Computed values

With DFT-LDA, we obtain for Cu9Li2Pd [P-3m1] (remark: doubtful: it includes the strain energy of another functional's geometry) an energy of mixing from PdCu3 and LiCu3 in the Pm-3m structure of -6.163 meV/atom. With WC, we obtain for LiPd2Cu9 [P-3m1] (remark: doubtful: it includes the strain energy of another functional's geometry) an energy of mixing from PdCu3 and LiCu3 in the Pm-3m structure of -10.97 meV/atom.